Simulation summary

PET-OMAD-S (machine-learned potential) predicts that a Br dopant on a Se site (BrSe) in Cu1 In2 S2 Se2 (C2) (substitution level 1/10) has a ΔE_sub of -0.94 eV.

optPBE-vdW gives a neutral Mg antisite on the Cu site (MgCu) in Cu1 Ir1 Mg4 (P4/mmm) (24-atom supercell) a density of electronic states g(E) within roughly 0.4 eV on either side of the Fermi level of 0.298 states/eV per atom.

mBEEF gives Pt12GaPbAl2 (I4/mmm) a cell volume per atom of 14.8 Å³ per atom.

DFT (PBEsol) predicts that the Ge2 Se2 Sn1 Te1 (110) surface (Cmc2₁) (17.1-Å-thick slab) has a valence band maximum below the vacuum level of 4.37 eV.

HSE06 hybrid DFT predicts that Ca2 O6 Pb1 Sn1 (P2₁/c) has a heat of formation of -2.01 eV/atom.

r2SCAN meta-GGA gives the S4 Sn1 Zr1 (100) surface (P2₁) (18.7-Å-thick slab) a valence band maximum below the vacuum level of 6.76 eV.

DFT-LDA gives Bi substituting for Sb in LaYSbTe (R3m) (1 in 7) a density of electronic states g(E) within roughly 0.4 eV on either side of the Fermi level of 0.424 states/eV per atom.

r²SCAN0 gives a Cs dopant on a Fr site (CsFr) (next to 3 Cl and 3 H) in Cl2 Fr3 H1 (P3̄m1) (substitution level 1/12) a calculated largest energy gap near the Fermi level of 4.524 eV and a calculated HOMO-LUMO gap of 4.524 eV.

r²SCAN+rVV10 gives MnIr3 (I4/mmm) a density of electronic states g(E) within roughly 0.4 eV on either side of the Fermi level of 0.802 states/eV per atom and a maximum atom-resolved spin moment of 3.532 Bohr magnetons.

DFT (PBEsol) predicts that a neutral Co vacancy (VCo) in Al3 Co1 Rh2 (P4/mmm) (24-atom supercell) has a density of electronic states g(E) within roughly 0.4 eV on either side of the Fermi level of 0.342 states/eV per atom, a spin polarization ratio near the Fermi energy of -0.04 %, a total spin moment ms of the cell of 0.674 Bohr magnetons and a maximum atom-resolved spin moment of 0.230 Bohr magnetons.

HSE06 hybrid DFT predicts that a Ge dopant on an As site (GeAs) (5-fold site) in Ag4 As3 Ba2 Sb1 (C222) (substitution level 1/9) (remark: doubtful: it includes the strain energy of another functional's geometry) has a ΔE_sub of 1.18 eV.

r²SCAN+SOC predicts that a neutral Te vacancy (VTe) (site 2 of 2) in Sc6 Se1 Si2 Te3 (P1̄) (36-atom cell, μi = μi(pure element)) (remark: doubtful: it includes the strain energy of another functional's geometry) has a formation energy E_f of 3.75 eV.

DFT (PBEsol) predicts that Mn1 Ni4 Pt2 (P1̄) has a density of electronic states g(E) within roughly 0.4 eV on either side of the Fermi level of 1.383 states/eV per atom, a spin polarization ratio near the Fermi energy of -31.02 % and a maximum atom-resolved spin moment of 3.414 Bohr magnetons.

SOGGA11 predicts that Bi3 In4 Sb1 Sn4 (P3m1) has a density of electronic states g(E) within roughly 0.4 eV on either side of the Fermi level of 0.461 states/eV per atom.

DFT-LDA gives a vanadium dopant on a Mo site (next to 3 S and 3 Se) in Mo2 S3 Se3 W1 (P3m1) (substitution level 1/8) (remark: doubtful: it includes the strain energy of another functional's geometry) a ΔE_sub of 0.01 eV.

DFT (PBEsol) gives Al1 As4 Ga1 Mg1 Sn1 (I4̄) a CBM effective mass of 0.06 m0.

DFT (PBEsol) gives Bi3 O4 Se2 Y1 (Amm2) a bulk modulus of 85 GPa.

HSE06 hybrid DFT predicts that a neutral S vacancy (VS) in Hf2 S3 (R3̄) (30-atom supercell) has a density of electronic states g(E) within roughly 0.4 eV on either side of the Fermi level of 0.308 states/eV per atom.

GAM gives the Ni2 Sn1 Zr1 (112̄0) surface (P6₃/mmc) (10.6-Å-thick slab) a work function φ of 4.20 eV.

HSE06 hybrid DFT predicts that Ba3 La1 O9 Sn2 (P3̄m1) has a density of electronic states g(E) within roughly 0.4 eV on either side of the Fermi level of 0.634 states/eV per atom.

r2SCAN meta-GGA gives Au1 Rb1 S2 (P4/mbm) an elastic stiffness constant C44 of 10.87 GPa, a Hill-averaged Poisson ratio of 0.282, a polycrystalline P-wave velocity of 2.953 km/s, a polycrystalline shear wave velocity of 1.626 km/s and an elastic Debye temperature θD of 180.3 K.

DFT (PBEsol) gives a Cs dopant on a Ba site (CsBa) in Ba1 Ge2 Mn2 (I4/mmm) (substitution level 1/5) a ΔE_sub of 2.05 eV.

BEEF-vdW predicts that Ag1 Se5 Sn4 (I4/m) (remark: doubtful: it includes the strain energy of another functional's geometry) has a heat of formation of -0.36 eV/atom.

HSE06 hybrid DFT predicts that Al1 Ca1 Mg1 Zn2 (I4̄m2) has a calculated band gap of 0.00 eV.

HSE06 hybrid DFT gives the In1 Ru4 Sc5 (110) surface (P4/mmm) (4.5-Å-thick slab) (remark: doubtful: it includes the strain energy of another functional's geometry) a surface formation energy of 1.87 J m⁻².

HSE06 hybrid DFT gives Ba1 Gd1 O3 (R3̄c) a calculated band gap of 0.00 eV.

HISS predicts that the Ba1 Cr1 S2 (100) surface (P4/nmm) (4.5-Å-thick slab) has a magnetization M of 1.00 Bohr magnetons per atom.

HSE06 hybrid DFT predicts that N substituting for O (next to 1 Nb) in ZrNbO4F (P2221) (1 in 16) has a calculated HOMO-LUMO gap of 2.201 eV, a total spin moment ms of the cell of 1 Bohr magnetons and a maximum atom-resolved spin moment of 0.664 Bohr magnetons.

DFT-LDA gives a neutral Zn vacancy (VZn) (site 1 of 2) in Ca1 Ge1 Zn1 (P6̄m2) (36-atom cell, μi = μi(pure element)) (remark: doubtful: it includes the strain energy of another functional's geometry) a formation energy E_f of 1.25 eV.

SevenNet-0 (machine-learned potential) predicts that Ge3 Mg8 O16 Si1 (Pm) has a polycrystalline shear modulus in the Voigt-Reuss-Hill approximation of 61.98 GPa, a polycrystalline Young's modulus (Hill) of 157.0 GPa, a largest normal-mode wavenumber at the simulation cell's Brillouin-zone center of 911.2 cm-1, a ΔH_mix relative to Mg₂SiO₄ (Pnma) and Mg₂GeO₄ (Pnma) of 2.051 meV per atom, a Hill-averaged Poisson ratio of 0.266 and a polycrystalline P-wave velocity of 7.250 km/s.

r2SCAN meta-GGA predicts that an Au dopant on a Zr site (AuZr) (8-fold site) in Mn5Si3-type Zr₅Si₃ (P6₃/mcm) (substitution level 1/20) has a ΔE_sub of 1.90 eV.

BEEF-vdW predicts that a (100) slab of Au1 Y1 (ca. 11 Å thick, outermost gold exchanged for palladium) has a work function φ of 3.61 eV.